With PBE0, we obtain for ZnMgSe<sub>2</sub> (P3m1) (pressurized to 3 GPa) a calculated direct gap E<sub>g</sub>,dir of 3.555 eV.

With HSE03, we obtain for FrPtF6 (R-3m) (+2% biaxial strain in the (0001) plane) (remark: doubtful: the cell isn't fully relaxed; without LO-TO splitting) a highest phonon wavenumber at q = 0 (without LO–TO splitting) of 643 1/cm.

With PBEsol, we obtain for GaSr<sub>2</sub>Ba (P4/mmm) a lowest optical-branch frequency at the BZ center (negative for an imaginary mode) of 39.24 1/cm.

With OFR2, we obtain for InFe<sub>2</sub>Nb (Fm-3m) (+1% (110) biaxial strain) an average volume per atom of 14.1 Å³/atom.

Calculations on Pd<sub>5</sub>Co (P-62m) (+0.75% (10-10) biaxial strain) with PET-OMat-S (machine-learned potential) yield a lowest optical-branch frequency at the BZ center (negative for an imaginary mode) of 88.63 1/cm.

Calculations on Ga<sub>6</sub>InP<sub>7</sub> (R3m) (pressurized to 2 GPa) with PBEsol yield an average volume per atom of 20.4 Å³/atom.

Calculations on TiPt4Al (Cmmm) (+1% biaxial strain in the (001) plane) with PBEsol+DMFT yield a largest paramagnetic-state d-shell local moment at long times of 0.071 μB, a largest instantaneous d-electron local moment of 1.530 μB and a mass enhancement factor of 1.041.

With r2SCAN, we obtain for Cd<sub>2</sub>OTe (I-42d) (+3% (001) biaxial strain) an average volume per atom of 24.0 Å³/atom.

Experiment gives unstrained SiC (beta, F-43m) a band gap of 2.4 eV. With TASK, we obtain for 3C-silicon carbide (F-43m) (shear strain of +1.5% between the [110] and [001] directions) a calculated band gap of 1.89 eV.

Calculations on TiTaWC<sub>3</sub> (P-6) with AM05 yield an average volume per atom of 10.7 Å³/atom.

Calculations on Be<sub>2</sub>LiKSb<sub>2</sub> (P-3m1) with r2SCAN yield a m<sub>e</sub>* of 0.38 m_e.

Calculations on ZnAu<sub>2</sub>Pt (I-4m2) with PBEsol (remark: without LO-TO splitting) yield a highest phonon wavenumber at q = 0 (without LO–TO splitting) of 169 1/cm.